Computed values

- SiH3CH3* dissociation to SiH2CH3* + H* on the Co/Si termination of CoSi(100), EtCp-precovered at 1.9 nm⁻², supercell area of 1.56 nm²: harmonic transition-state theory on RPBE//rev-vdW-DF2 (remark: it may split as it lands) log10 of the forward rate constant in s⁻¹ (200 °C) 11.5, log10 of the forward rate constant in s⁻¹ (300 °C) 11.7, log10 of the forward rate constant in s⁻¹ (400 °C) 11.9
- Hf(NH2)F3* → Hf(NH)F3* + H* on Hf/N-terminated HfN(100): harmonic transition-state theory on RPBE//rev-vdW-DF2 (remark: the barrier may be too low, as DFT didn't follow the whole path) log10 of the forward rate constant in s⁻¹ (200 °C) 6.3, log10 of the forward rate constant in s⁻¹ (300 °C) 7.5, log10 of the forward rate constant in s⁻¹ (400 °C) 8.4, log10 of the backward rate constant in s⁻¹ (300 °C, per site at unit coverages) 2.3
- reaction Si3H8* → SiH3SiHSiH3* + H* on Si-terminated NiSi2(111) precovered with 7.8 CO per nm², supercell area of 1.15 nm²: harmonic transition-state theory on rev-vdW-DF2 (remark: this method missed its lab check on clean surfaces' barriers; the surface itself rearranges; the layer rearranges into a lower form than its reference; an adsorbed state may be short-lived; the layer has a lower arrangement that the search missed; counts from the reactant's rearranged layer; the top may be too high, as its layer is in a higher form than the reactant's; the layer is metastable) log10 of the forward rate constant in s⁻¹ (200 °C) 6.1, log10 of the forward rate constant in s⁻¹ (300 °C) 7.1, log10 of the forward rate constant in s⁻¹ (400 °C) 7.8
- the reaction acac* + HI* → Hacac* + I* on Cu(111), Hacac: acetylacetone (enol), acac: acetylacetonate: harmonic transition-state theory on optB88-vdW//rev-vdW-DF2 (remark: the same calculation in rev-vdW-DF2 missed its lab check on barriers; no saddle, as the path falls straight to the products) log10 of the forward rate constant in s⁻¹ (200 °C, per site at unit coverages) 12.3, log10 of the forward rate constant in s⁻¹ (300 °C, per site at unit coverages) 12.1, log10 of the forward rate constant in s⁻¹ (400 °C, per site at unit coverages) 11.9, log10 of the backward rate constant in s⁻¹ (300 °C, per site at unit coverages) -0.7
- elementary step CHCCHCHCC* + O* → CCCHCHCC* + OH* on Rh(100): harmonic transition-state theory on rev-vdW-DF2 (remark: this method missed its lab check on barriers) log10 of the forward rate constant in s⁻¹ (200 °C, per site at unit coverages) -0.5, log10 of the forward rate constant in s⁻¹ (300 °C, per site at unit coverages) 1.8, log10 of the forward rate constant in s⁻¹ (400 °C, per site at unit coverages) 3.5, log10 of the backward rate constant in s⁻¹ (300 °C, per site at unit coverages) 2.6
- Co(CH2CHCH2)(CO)3* → Co(CH2CHCH2)(CO)2* + CO* on Si-terminated CoSi2(111) with 6.1 CH2CHCH2 nm⁻² preadsorbed, supercell area of 1.49 nm²: harmonic transition-state theory on RPBE//rev-vdW-DF2 (remark: the surface itself rearranges; a lower path may have been missed; may be too fast, as any rise to the separated fragments isn't counted; the reactant is unbound in this method, so this means little) log10 of the forward rate constant in s⁻¹ (200 °C) 7.2, log10 of the forward rate constant in s⁻¹ (300 °C) 8.5, log10 of the forward rate constant in s⁻¹ (400 °C) 9.4
- C54-TiSi2(111) surface step SiH3Cl(a) → SiH3(a) + Cl(a) (Si-terminated, 3.7 N(CH3)2/nm² preadsorbed), supercell area of 1.36 nm²: harmonic transition-state theory on rev-vdW-DF2 (remark: this method missed its lab check on clean surfaces' barriers; an adsorbed state may be short-lived; it may split as it lands; the layer rearranges into a higher form than its reference, and a lower one may exist) log10 of the forward rate constant in s⁻¹ (200 °C) 3.1, log10 of the forward rate constant in s⁻¹ (300 °C) 4.4, log10 of the forward rate constant in s⁻¹ (400 °C) 5.3
- surface reaction Mo(NH2)(CO)4(ads) → Mo(CO)4(ads) + NH2(ads) on Mo/N-terminated β-Mo2N(001): harmonic transition-state theory on RPBE//rev-vdW-DF2 (remark: a ligand is bound by another atom than usual) log10 of the forward rate constant in s⁻¹ (200 °C) 5.1, log10 of the forward rate constant in s⁻¹ (300 °C) 6.5, log10 of the forward rate constant in s⁻¹ (400 °C) 7.6
- decomposition of SiH2Cl2* to SiHCl2* + H* over silicon-terminated TaSi2(10-12) with preadsorbed chlorine (9.2 atoms/nm²), supercell area of 1.53 nm²: harmonic transition-state theory on rev-vdW-DF2 (remark: this method missed its lab check on clean surfaces' barriers; the surface itself rearranges; the layer rearranges into a lower form than its reference; it may split as it lands; the layer has a lower arrangement that the search missed; the barrier may be too high, as the path starts above the reactants' lowest state; counts from the reactant's rearranged layer; the top may be too high, as its layer is in a higher form than the reactant's; may include a further rebuilding of the surface; the layer is metastable) log10 of the forward rate constant in s⁻¹ (200 °C) -13.4, log10 of the forward rate constant in s⁻¹ (300 °C) -9.0, log10 of the forward rate constant in s⁻¹ (400 °C) -5.9
- dissociation of adsorbed Hf(CH2) into adsorbed Hf and adsorbed CH2 on Si-terminated HfSi(210) (axes b < c < a): harmonic transition-state theory on rev-vdW-DF2 (remark: this method missed its lab check on barriers) log10 of the forward rate constant in s⁻¹ (200 °C) 2.5, log10 of the forward rate constant in s⁻¹ (300 °C) 4.2, log10 of the forward rate constant in s⁻¹ (400 °C) 5.3, log10 of the backward rate constant in s⁻¹ (300 °C, per site at unit coverages) 8.1
- CH2CC(a) → CHCC(a) + H(a) on the Al-terminated (100) face of NiAl: harmonic transition-state theory on optB88-vdW//rev-vdW-DF2 (remark: the same calculation in rev-vdW-DF2 missed its lab check on barriers) log10 of the forward rate constant in s⁻¹ (200 °C) 0.4, log10 of the forward rate constant in s⁻¹ (300 °C) 2.7, log10 of the forward rate constant in s⁻¹ (400 °C) 4.4, log10 of the backward rate constant in s⁻¹ (300 °C, per site at unit coverages) -0.1
- the reaction Al(C2H5)2Cl* → Al(C2H5)2* + Cl* on Al-terminated D023-ZrAl3(110): harmonic transition-state theory on optB88-vdW//rev-vdW-DF2 (remark: the same calculation in rev-vdW-DF2 missed its lab check on barriers; a reactant or product has no intact minimum) log10 of the forward rate constant in s⁻¹ (200 °C) 11.1, log10 of the forward rate constant in s⁻¹ (300 °C) 11.3, log10 of the forward rate constant in s⁻¹ (400 °C) 11.5, log10 of the reaction probability per collision from the gas (300 °C) 0.0
- surface reaction SiBrCl2(ads) → SiBrCl(ads) + Cl(ads) on ScSi(010) with mixed Sc/Si termination (c < a < b): harmonic transition-state theory on rev-vdW-DF2 (remark: this method missed its lab check on barriers; the barrier may be too low, as DFT didn't follow the whole path) log10 of the forward rate constant in s⁻¹ (200 °C) 11.6, log10 of the forward rate constant in s⁻¹ (300 °C) 11.8, log10 of the forward rate constant in s⁻¹ (400 °C) 11.9, log10 of the backward rate constant in s⁻¹ (300 °C, per site at unit coverages) 0.9
- the reaction EtCpH* → (EtCp)* + H* on Al/Ru-terminated RuAl(110), EtCpH: 1-ethylcyclopentadiene: harmonic transition-state theory on r2SCAN+rVV10//rev-vdW-DF2 (remark: the same calculation in rev-vdW-DF2 missed its lab check on barriers; the slab's lower magnetic state isn't used) log10 of the forward rate constant in s⁻¹ (200 °C) 11.1, log10 of the forward rate constant in s⁻¹ (300 °C) 11.4, log10 of the forward rate constant in s⁻¹ (400 °C) 11.6, log10 of the backward rate constant in s⁻¹ (300 °C, per site at unit coverages) 5.0, log10 of the reaction probability per collision from the gas (300 °C) 0.0
- Al(CH3)3* + CuI* → Al(CH3)3I* + Cu* reaction on the θ phase of CuAl2, (101) surface, Al/Cu-terminated: harmonic transition-state theory on RPBE//rev-vdW-DF2 (remark: the surface itself rearranges; no saddle was found on the path; further bonds break past the saddle) log10 of the forward rate constant in s⁻¹ (200 °C, per site at unit coverages) 8.8, log10 of the forward rate constant in s⁻¹ (300 °C, per site at unit coverages) 9.5, log10 of the forward rate constant in s⁻¹ (400 °C, per site at unit coverages) 10.1, log10 of the backward rate constant in s⁻¹ (300 °C, per site at unit coverages) 9.8
- the reaction SiH2Cl2* → SiH2Cl* + Cl* on Si-terminated NbSi2(10-12) precovered with 16.3 F per nm², 1.53 nm² cell: harmonic transition-state theory on optB88-vdW//rev-vdW-DF2 (remark: the same calculation in rev-vdW-DF2 missed its lab check on clean surfaces' barriers; the surface itself rearranges; the layer rearranges into a lower form than its reference; it may split as it lands; the layer has a lower arrangement that the search missed; the barrier may be far too high, as the path may not begin at the reactant's lowest pose; counts from the reactant's rearranged layer; the top may be too high, as its layer is in a higher form than the reactant's; may include a further rebuilding of the surface) log10 of the forward rate constant in s⁻¹ (200 °C) -45.3, log10 of the forward rate constant in s⁻¹ (300 °C) -35.3, log10 of the forward rate constant in s⁻¹ (400 °C) -28.2